{"compound": "Cr2F5", "space_group": "C2/c", "system": "element: Cr", "method": "r2SCAN+U+V (U and V by linear response)", "largest moment of an atom by r2SCAN+U+V [μB]": 3.11}
{"compound": "rhombohedral FeF3", "space_group": "R-3c", "system": "element: Fe", "method": "r2SCAN+U+V (U and V by linear response)", "largest moment of an atom by r2SCAN+U+V [μB]": 4.10}
{"compound": "K2CrSe2", "space_group": "Immm", "system": "element: Cr", "method": "r2SCAN+U+V (U and V by linear response)", "largest moment of an atom by r2SCAN+U+V [μB]": 3.69}
{"compound": "Na2NiPdF6", "space_group": "R3", "system": "element: Pd", "method": "r2SCAN+U+V (U and V by linear response)", "largest moment of an atom by r2SCAN+U+V [μB]": 1.76}
{"compound": "CoMnS2", "space_group": "Pmc21", "system": "element: Co", "method": "r2SCAN+U+V (U and V by linear response)", "largest moment of an atom by r2SCAN+U+V [μB]": 4.35}
{"compound": "KMo2F7", "space_group": "Fm-3m", "system": "element: Mo", "method": "r2SCAN+U+V (U and V by linear response)", "largest moment of an atom by r2SCAN+U+V [μB]": 1.75}
{"compound": "LiVN2F4", "space_group": "I-4", "system": "element: V", "method": "r2SCAN+U+V (U and V by linear response)", "largest moment of an atom by r2SCAN+U+V [μB]": 1.41}
{"compound": "Cu2Ni2MnF10", "space_group": "P21/c", "system": "element: Cu", "method": "r2SCAN+U+V (U and V by linear response)", "largest moment of an atom by r2SCAN+U+V [μB]": 4.19}
{"compound": "Mn3W2Br12", "space_group": "C2/m", "system": "element: W", "method": "r2SCAN+U+V (U and V by linear response)", "largest moment of an atom by r2SCAN+U+V [μB]": 4.61}
{"compound": "MnCrCl4", "space_group": "Fdd2", "system": "element: Cr", "method": "r2SCAN+U+V (U and V by linear response)", "largest moment of an atom by r2SCAN+U+V [μB]": 4.54}
{"compound": "ErFeO3", "space_group": "Pnma", "method": "r2SCAN+U+V (U and V by linear response)", "remark": "4f moments left out", "largest moment of an atom by r2SCAN+U+V [μB]": 4.01}
{"compound": "LuFe2O4", "space_group": "Pm", "method": "r2SCAN+U+V (U and V by linear response)", "largest moment of an atom by r2SCAN+U+V [μB]": 3.94}
{"compound": "Mn3W2Cl12", "space_group": "P31m", "system": "element: W", "method": "r2SCAN+U+V (U and V by linear response)", "largest moment of an atom by r2SCAN+U+V [μB]": 4.50}
{"compound": "MnF3", "space_group": "P21/c", "system": "element: Mn", "method": "r2SCAN+U+V (U and V by linear response)", "largest moment of an atom by r2SCAN+U+V [μB]": 3.33}
{"compound": "Tl2NiCoCl6", "space_group": "P4/mmm", "system": "element: Co", "method": "r2SCAN+U+V (U and V by linear response)", "largest moment of an atom by r2SCAN+U+V [μB]": 2.72}
{"compound": "RbCuCoF6", "space_group": "Cc", "system": "element: Co", "method": "r2SCAN+U+V (U and V by linear response)", "largest moment of an atom by r2SCAN+U+V [μB]": 3.12}